Computed values

compound	case	method	remark	result
Mo(PF3)3* → Mo(PF3)2* + PF3* on the Mo/Si-terminated tetragonal MoSi2(110) surface	-	harmonic transition-state theory on r²SCAN+rVV10//rev-vdW-DF2	the same calculation in rev-vdW-DF2 missed its lab check on barriers; a ligand is bound by another atom than usual; no saddle, and the path may rise further	log10 of the forward rate constant in s⁻¹ (200 °C) 10.9; log10 of the forward rate constant in s⁻¹ (300 °C) 11.5; log10 of the forward rate constant in s⁻¹ (400 °C) 11.7; log10 of the backward rate constant in s⁻¹ (300 °C, per site at unit coverages) 13.1
W substituting for Sc at the coincidence interface of Al3Sc(111) with N-terminated WC-type TaN(0001)	substituting on the most open Sc site, one solute atom per 0.87 nm², matched at 1:4 surface cells, rotated by 0°, TaN strained by -1.6% and -1.6%	DFT (r2SCAN)	not checked against measurements; an idealized interface, with no sites tried inside the TaN	segregation energy from a substitutional site in bulk Al3Sc (negative if bound) -0.43 eV
(101)-oriented alpha-cristobalite SiO2 with a silanol number of 4.9 OH/nm2 (all single silanols)	reaction Mg-O-H* + GaMe3 → Mg-O-GaMe2* + CH4 (next cycle's ligand exchange; following O-H* + MgCp2 → O-Mg(C5H5)* + CpH and then O-Mg(C5H5)* + H2O → O-Mg(OH)* + CpH; the grafted Mg is bonded to two O and one OH of the surface), 1.63 nm² cell	transition-state theory on r²SCAN+rVV10	this method missed its lab check on barriers; a higher saddle may lie on the way; the starting surface has a lower form	log10 of the rate of crossing the barrier in s⁻¹ (from the gas at 1 Torr, per free site, 300 °C) 0.2; log10 of the rate of crossing the barrier in s⁻¹ (from the gas at 1 Torr, per free site, 400 °C) 0.2; log10 of the rate constant of crossing the barrier in s⁻¹ (from the adsorbed state, 100 °C) -4.0; log10 of the rate constant of crossing the barrier in s⁻¹ (from the adsorbed state, 200 °C) -0.5; log10 of the rate constant of crossing the barrier in s⁻¹ (from the adsorbed state, 300 °C) 1.8; log10 of the rate constant of crossing the barrier in s⁻¹ (from the adsorbed state, 400 °C) 3.4
clean Cu(111) surface after addition of 9.1 Cl/nm²	recoil ejection of Cu from the surface, kick along the outward normal to the Cu atom, which has 9 Cu-Cu and 3 Cu-Cl bonds to the surface and lies 1.60 Å below the highest atom, 0.66 nm² cell at 0 K, one trajectory after a recoil of 7.485 eV	r²SCAN molecular dynamics	-	magnetic moment within the Cu's atomic spheres (at 10.59 fs) 0.00 μB; magnetic moment within the Cu's atomic spheres (at 22.43 fs) 0.00 μB; magnetic moment within the Cu's atomic spheres (at 35.12 fs) 0.00 μB; magnetic moment within the Cu's atomic spheres (at 45.98 fs) 0.00 μB; magnetic moment within the Cu's atomic spheres (at 59.4 fs) 0.00 μB; magnetic moment within the Cu's atomic spheres (at 71.32 fs) 0.00 μB